Calculations on an O vacancy near the interface of SiO2 on relaxed Si0.75Ge0.25(001) (3.1 Å into the amorphous SiO2 from interface 1, at a site bonded to 2 Si) with DFT-HSE06 (remark: one site in one model; shallow levels aren't counted) yield a defect charge q stable over the whole Si$_{0.75}$Ge$_{0.25}$ bandgap of 0.00 e.
Calculations on B on Si's site near the interface of pseudomorphic Si0.75Ge0.25 on Si(001) (3.4 Å into the Si from interface 1) with TASK (remark: one site in one model; shallow levels aren't counted) yield a defect charge q stable over the whole Si$_{0.75}$Ge$_{0.25}$ bandgap of -1 e.
Calculations on a near-interface O vacancy in HfO$_2$/SiO$_2$/strained Si$_{0.75}$Ge$_{0.25}$(001) (in-plane lattice constant of Si) (0.9 Å into the amorphous SiO2 from interface 1, the upper (001) face of Si0.75Ge0.25 against SiO2) with DFT-r2SCAN (remark: one site in one model; shallow levels aren't counted) yield a defect charge q stable over the whole Si$_{0.75}$Ge$_{0.25}$ bandgap of 0.00 e.